First-principles data

Within HISS, interstitial O in monoclinic HfO2 (space group P21/c) (net spin 1 μB at charge +1 and 0 μB at charge 0) is found to have a mass-weighted atomic displacement between the relaxed +1 and 0 charge states of 6.31 amu^½ Å and a largest shift in atomic position between the relaxed +1 and 0 charge states of 0.87 Å.

Within DFT-r2SCAN, interstitial hydrogen close to the interface of m-HfO2(001) with amorphous SiO2 (1.5 Å into the amorphous SiO2 from interface 1, bonded to 1 O at charge +1, bonded to 1 Hf + 1 Si at charge -1) (remark: one site in one model; the same calculation in HSE06 missed its lab check) is found to have a CTL (+1/-1) relative to the m-HfO2 VBM of 3.19 eV.

Within r2SCAN ΔSCF on r2SCAN+rVV10 geometries, a C atom (bonded to 3 H and N; one of 6 alike) of intact adsorbed HfCp(NMe2)3 on clean Si-Co-Si trilayer-terminated CoSi2(111) (coverage 0.91 per nm²) (remark: its lab check passed, but had no case like this) is found to have a C 1s BE (vs. E_F, one-point calibration to experiment) of 285.48 eV.

Within HSE06 on r2SCAN geometries, an O atom (bonded to 4 In; 3.41 Å from the defect) at an O vacancy (charge 0; the missing O was bonded to 4 In; nearest metals In at 1.9 Å, In at 2.1 Å, In at 2.3 Å, In at 2.3 Å and In at 3.4 Å) in amorphous oxide with a metal composition of In:Ga:Zn = 10:1:1 (remark: such values missed their lab check; a learned potential made the glass) is found to have a ¹⁷O quadrupole coupling C_Q (eQV_zz/h) of 2.57 MHz.

titanium substituting for molybdenum next to one hydrogen adatom in free-standing monolayer 2H-MoTe2 was studied in r2SCAN+rVV10 (remark: the same atoms are lower as another defect; not checked against measurements), where its E_bind (neutral defects, isolated defects minus complex) equals 1.08 eV.

Within ωB97M-V//ωB97X-D3(BJ), the gas-phase dissociative ionization e⁻ + Si(OH)(OtBu) → Si(OtBu)⁺ + OH + 2 e⁻ (remark: not checked against measurements) is found to have a thermodynamic threshold (T = 0 K) of 11.05 eV.

the gas-phase dissociative electron attachment e⁻ + InCl2(OEt) → InCl2⁻ + OEt was studied in CCSD(T)//ωB97X-D3(BJ) (remark: not checked against measurements; a structure keeps a stray imaginary mode), where its thermodynamic threshold (T = 0 K) equals -0.33 eV.

Within RPBE on rescaled rev-vdW-DF2 geometries, atomic Cl on the Ni/Si-terminated NiSi(111) surface (axes b < a < c, 1.3 Cl atoms/nm², most stable site) (remark: the same calculation in rev-vdW-DF2 missed its lab check on pure metals) is found to have an adsorption energy (Cl taken from gaseous HCl minus ½ H2, negative if exothermic) of -1.25 eV.

Cl migration by the vacancy mechanism in rutile SnO2 (space group P42/mnm) (path: the lowest for long-range travel, on O's site, paired with a vacancy of O, charge +3) was studied in DFT-r2SCAN (remark: a rival form or path lies close; not checked against measurements), where its ΔV_m (> 0 if the migration barrier rises under compression) equals 0.4 Å³, its biaxial strain sensitivity of the activation energy for migration, (001) plane, tension positive equals 39 meV/%, its lowest (signed) strain coefficient of the migration energy among orientations, under uniaxial tension along [100] equals -13 meV/% and its maximum strain derivative of the migration barrier over orientations, uniaxial stress along [100] (tensile strain positive) equals 29 meV/%.

An O atom (bonded to 2 In and 1 Ga; to 3 In and 1 Zn without the defect; 1.88 Å from the defect) at interstitial H (charge -1; as a hydroxyl; nearest metals In at 2.5 Å, In at 2.6 Å, In at 2.6 Å, In at 2.7 Å and Zn at 3.4 Å) in amorphous oxide with a metal composition of In:Ga:Zn = 5:1:3 was studied in DFT-r2SCAN (remark: such values missed their lab check; a learned potential made the glass; it may ionize in a larger cell; metals trap two of the electrons, and in HSE06 such forms are almost never as stable as charge +1; includes a lasting rearrangement of the glass), where its ¹⁷O quadrupole coupling C_Q (eQV_zz/h) equals 4.75 MHz and its EFG asymmetry parameter η equals 0.16.

the Si–Si cleavage step in silicon wet etching by aqueous HF2⁻ with NH4⁺ (cluster model Si(SiH3)F2-SiH3) (3 further explicit waters, etchant at 1 mol/L, its parts already together, associative path) was studied in ωB97M-V/SMD//B3LYP-D4 (remark: this method missed its lab check; no saddle was found, so a constrained structure stands in for it), where its TS2 electronic energy referenced to the free reactants (Si-Si bond-breaking step) equals 19.4 kJ mol⁻¹ and its electronic energy of the third transition state relative to the separated reactants (Si-F forms and H transfer) equals 11.4 kJ/mol.

the aqueous conversion of [Bi(C3H4N2)(OH)(H2O)5]²⁺ (distorted pentagonal bipyramidal, singlet, ligand bound by 1 ring N, protonated at ring N) to [Bi(C3H4N2)(OH)(H2O)4]²⁺ (pentagonal pyramidal, singlet, ligand bound by 1 ring N, protonated at ring N) (balanced by liquid water; ligand, in any protonation state: imidazole) was studied in r2SCAN-D4/SMD//B3LYP-D4 with no outer waters (remark: not checked against measurements), where its ΔG⦵ at 25 °C equals -8.0 kJ mol⁻¹.

2D NbOBr2 (monolayer, NbOI2 prototype) (at -2% strain along the metal-oxygen chain axis with the other axis held, relaxed from a polar start) was studied in r2SCAN+rVV10 (remark: this method missed its lab check; it has no polar well), where its polar displacement of the metals along the metal-oxygen chain axis equals 0.001 Å.

Within harmonic transition-state theory on rev-vdW-DF2, Ta(CH3O)2(NH)* dissociation into Ta(CH3O)(NH)* + CH3O* on the nitrogen-terminated (10-11) surface of ε-TaN (remark: this method missed its lab check on barriers; an earlier saddle may be higher) is found to have a 200 °C forward rate constant, log10(k/s⁻¹) of 1.0, a 300 °C forward rate constant, log10(k/s⁻¹) of 3.2, a 400 °C forward rate constant, log10(k/s⁻¹) of 4.7 and a log10 of the site-normalized backward rate constant in s⁻¹ at unit coverages, 300 °C of 4.0.

Within LAK on r2SCAN geometries, an In atom (bonded to 5 O at 2.04 to 2.21 Å) in amorphous oxide with a metal composition of In:Ga:Zn = 3:1:2 (defect-free, quenched sample 4) (remark: such values missed their lab check, which had only other elements; a learned potential made the glass) is found to have a ¹¹⁵In quadrupolar coupling constant C_Q of -191 MHz.

the gas-phase dissociation InFI2 → InFI + I was studied in r2SCAN-D4//ωB97X-D3(BJ) (remark: not checked against measurements), where its bond strength (BDE, 0 K) equals 2.51 eV.